Calculated properties

- amorphous InGaZnO4, O atom (neighbours In at 2.04 Å (which has 4 O), In at 2.06 Å (5 O), In at 2.24 Å (6 O); 3.23 Å from the defect) at an O vacancy (charge +1; the missing O was bonded to 3 In and 1 Zn; nearest metals Zn at 1.8 Å, In at 2.0 Å, In at 2.3 Å, In at 2.5 Å and Ga at 3.6 Å): LAK on r2SCAN geometries (remark: not checked against measurements; a learned potential made the glass; this form is never the stable one in HSE06) A$_{iso}$(¹⁷O) -39.2 MHz, ¹⁷O hyperfine coupling A$_{xx}$ (smallest-magnitude principal value) -27.4 MHz, ¹⁷O hyperfine tensor eigenvalue of second-largest magnitude -27.5 MHz, ¹⁷O hyperfine tensor eigenvalue of greatest magnitude -62.8 MHz